DFT (LDA) predicts that MoW₂Se₂S₂Te₂ in Cm (remark: doubtful: it includes the strain energy of another functional's geometry) has an energy of mixing from W2MoS4Te2 and W2MoSe4Te2 in the Cm structure of 12.61 meV/atom.